Simulation summary

According to GGA-PBEsol, a Sn$_\text{Sb}$ center in CuK$_5$Sb$_2$ (R$\bar{3}$m, #166) (under +1.2% of biaxial strain in the (0001) plane (on the ordered crystal's own axes), 1 in 8) has a net spin moment of the cell of 1 μB and a largest spin moment on one atom of 0.086 μB. According to GGA-PBE, a V$_\text{N}^{0}$ center (site 3 of 6) in Al$_2$GaN$_3$ (P3m1, #156) (48-atom cell) (remark: doubtful) has a net spin moment of the cell of 0.125 μB and a largest spin moment on one atom of 0.017 μB. At the HSE06 hybrid DFT level, a P$_\text{i}^{0}$ center in GaInP$_2$ (Cm, #8) (36-atom cell) (remark: doubtful) shows a net spin moment of the cell of 1 μB. According to GGA-PBEsol, a Ga$_\text{Ge}$ center in Ge$_2$N$_4$Si (I$\bar{4}$2d, #122) (1 in 8) has a net spin moment of the cell of 0.999 μB and a largest spin moment on one atom of 0.074 μB. At the WC level, a P$_\text{O}$ center in hexagonal lithium peroxide (1 in 16) shows a net spin moment of the cell of 1 μB and a largest spin moment on one atom of 0.244 μB. At the r2SCAN meta-GGA level, a V$_\text{Al}^{0}$ center (site 2 of 2) in Al$_3$N$_8$Sc$_5$ (C2/m, #12) (32-atom cell) (remark: doubtful: the moment doesn't fit the electron count, so bands are partly filled on this k-mesh) shows a net spin moment of the cell of 1.699 μB and a largest spin moment on one atom of 0.231 μB. At the r2SCAN meta-GGA level, a Cu$_\text{Mg}$ center in parascandolaite (potassium magnesium fluoride) (1 in 7) shows a net spin moment of the cell of 1 μB and a largest spin moment on one atom of 0.792 μB. At the GGA-PBE level, an O$_\text{F}$ center in beta-lead fluoride (1 in 16) shows a net spin moment of the cell of 0.999 μB and a largest spin moment on one atom of 0.289 μB. According to rev-vdW-DF2, a V$_\text{Mo}^{0}$ center (site 1 of 3) in Mo$_2$SeTe$_3$ (P$\bar{6}$m2, #187) (36-atom cell) (remark: doubtful: the moment doesn't fit the electron count, so bands are partly filled on this k-mesh) has a net spin moment of the cell of 0.511 μB and a largest spin moment on one atom of 0.042 μB. According to r2SCAN meta-GGA, an In$_\text{Sn}$ center in CuF$_6$Sn (P$\bar{1}$, #2) (1 in 4) has a net spin moment of the cell of 5 μB and a largest spin moment on one atom of 0.958 μB. According to GGA-PBE, Si substituting for Ga (next to 1 In and 3 Se) in InGa3Se2S2 (P3m1) (1 in 12) (remark: doubtful) has a net spin moment of the cell of 0.399 μB and a largest spin moment on one atom of 0.033 μB. At the GGA-PBE level, a Mn$_\text{Cu}$ center in L10 CuNi (P4/mmm, #123) (1 in 16) shows a net spin moment of the cell of 5.937 μB and a largest spin moment on one atom of 3.103 μB. At the GGA-PBEsol level, a Ni$_\text{Li}$ center in KLiTe (P4/nmm, #129) (under +1.5% of biaxial strain in the (001) plane, 1 in 8) shows a net spin moment of the cell of 0.999 μB and a largest spin moment on one atom of 0.746 μB. At the DFT-LDA level, a vanadium substitutional on W (next to 3 S and 3 Se) in tungsten sulfoselenide (P$\bar{6}$m2, #187) (8.33% V) (remark: doubtful) shows a net spin moment of the cell of 0.167 μB and a largest spin moment on one atom of 0.092 μB. At the GGA-PBEsol level, a Sr$_\text{Al}^{0}$ center in double perovskite strontium aluminum tantalate (40-atom cell) (remark: doubtful) shows a net spin moment of the cell of 0.997 μB and a largest spin moment on one atom of 0.146 μB. According to revTPSS, a neutral Al vacancy (site 4 of 4) in Al4AsSb3 (Cm) (32-atom cell) (remark: doubtful) has a net spin moment of the cell of 0.154 μB and a largest spin moment on one atom of 0.027 μB. At the HSE06 hybrid DFT level, a neutral Tl interstitial in TlI (I4/mmm) (under +1% of biaxial strain in the (001) plane, 32-atom cell) (remark: doubtful) shows a net spin moment of the cell of 1 μB. At the AM05 level, a N$_\text{C}$ center (site 5 of 5) in C$_5$Hf$_2$Si$_3$ (P3m1, #156) (1 in 15) (remark: doubtful: the moment doesn't fit the electron count, so bands are partly filled on this k-mesh) shows a net spin moment of the cell of 0.670 μB and a largest spin moment on one atom of 0.091 μB. At the GGA-PBEsol level, a Pb$_\text{In}$ center in Al$_2$GaInO$_6$ (R3, #146) (1 in 4) shows a net spin moment of the cell of 0.924 μB and a largest spin moment on one atom of 0.235 μB. At the GGA-PBEsol level, a Mn$_\text{i}^{0}$ center in As$_2$MnO$_6$ (P$\bar{3}$1m, #162) (27-atom cell) shows a net spin moment of the cell of 19.93 μB and a largest spin moment on one atom of 4.337 μB. At the DFT-LDA level, a Si$_\text{As}$ center in thortveitite-type magnesium pyroarsenate (1 in 6) shows a net spin moment of the cell of 1 μB and a largest spin moment on one atom of 0.330 μB. At the WC level, a V$_\text{Ga}^{0}$ center (site 3 of 3) in GaInN$_2$ (P3m1, #156) (36-atom cell) shows a net spin moment of the cell of 2.998 μB and a largest spin moment on one atom of 0.684 μB. At the r2SCAN meta-GGA level, Sb substituting for Zn (site 1 of 3) in Zn5Se4Te (I-4m2) (20% Sb) (remark: doubtful: the cell isn't fully relaxed) shows a net spin moment of the cell of 1 μB and a largest spin moment on one atom of 0.259 μB. According to GGA-PBEsol, a H$_\text{i}^{0}$ center in ReO3-type tungsten trioxide (32-atom cell) has a net spin moment of the cell of 0.970 μB and a largest spin moment on one atom of 0.355 μB. At the r²SCAN+rVV10 level, a V$_\text{As}^{0}$ center in AsB$_2$Sb (P$\bar{4}$m2, #115) (32-atom cell) (remark: doubtful) shows a net spin moment of the cell of 1 μB. At the PBE0 level, Sb substituting for Sn in TiSnS4 (P3m1) (1 in 4) (remark: doubtful) shows a net spin moment of the cell of 0.500 μB and a largest spin moment on one atom of 0.099 μB. According to GGA-PBE, a neutral Si vacancy (site 1 of 3) in SiO2 (C2) (24-atom cell) has a net spin moment of the cell of 4 μB and a largest spin moment on one atom of 0.598 μB. According to GGA-PBEsol, an Y$_\text{Sr}$ center in cubic strontium fluoride (Fm$\bar{3}$m, #225) (1 in 8) (remark: doubtful) has a net spin moment of the cell of 0.111 μB and a largest spin moment on one atom of 0.003 μB. At the PBE+D3(BJ) level, a V$_\text{Mo}^{0}$ center in MoS$_2$Se$_2$W (P$\bar{6}$m2, #187) (24-atom cell) (remark: doubtful: the moment doesn't fit the electron count, so bands are partly filled on this k-mesh) shows a net spin moment of the cell of 1.806 μB and a largest spin moment on one atom of 0.261 μB. At the HSE03 level, a V$_\text{N}^{0}$ center (site 8 of 8) in Ge$_2$N$_8$Si$_3$Sn (Pm, #6) (28-atom cell) (remark: doubtful) shows a net spin moment of the cell of 0.002 μB and a largest spin moment on one atom of 0.001 μB. According to GGA-PBE, a V$_\text{Cu}^{0}$ center in Cu$_2$GaO$_4$Sc (P$\bar{3}$m1, #164) (32-atom cell) has a net spin moment of the cell of 1 μB and a largest spin moment on one atom of 0.125 μB. At the DFT-LDA level, a N$_\text{O}$ center in xenotime yttrium phosphate (I4$_1$/amd, #141) (1 in 24) shows a net spin moment of the cell of 1 μB and a largest spin moment on one atom of 0.654 μB.